DFT results

With r2SCAN+rVV10 on rescaled r2SCAN geometries, we obtain for I trapped at a vacancy of C in TiC in Fm-3m (I next to 6 Ti and 12 C) (remark: not checked against measurements; the small cell strains the interstitial, raising its energy; the small cell strains the trapped impurity, raising its energy) an E_b of interstitial I to the vacancy (no ZPE, E_b > 0 for attraction) of 4.13 eV and an energy released when the vacancy captures an interstitial I atom (positive if exothermic, with r²SCAN zero-point correction) of 4.13 eV.
With r2SCAN, we obtain for I trapped at a vacancy of Ni in Ni3Al in Pm-3m (I next to 11 Ni and 1 Al, one Al atom moved from its own site to a site of Ni) (remark: not checked against measurements; run without spin, though r2SCAN would give the crystal moments; the lowest interstitial has a host atom off its site, which may take a high barrier to reach; in the undisturbed crystal it would dissolve less, bind to vacancies much more strongly and perhaps move faster; the small cell strains the interstitial, raising its energy) an E_b of interstitial I to the vacancy (no ZPE, E_b > 0 for attraction) of 5.13 eV and a binding energy E_b between the vacancy and the I interstitial (zero-point vibrations included, positive if binding is favourable) of 5.14 eV.
Calculations on iodine trapped by the silicon vacancy in Ni₃Si (trinickel silicide) in Pm3̄m, No. 221 (I next to 12 Ni) with RPBE on rescaled r2SCAN geometries (remark: not checked against measurements; the lowest interstitial has a host atom off its site, which may take a high barrier to reach; the whole cell distorts with the interstitial, so it may depend much on the cell's size; the small cell strains the interstitial, raising its energy) yield an E_b of interstitial I to the vacancy (no ZPE, E_b > 0 for attraction) of 6.01 eV and an energy released when the vacancy captures an interstitial I atom (positive if exothermic, with r²SCAN zero-point correction) of 6.01 eV.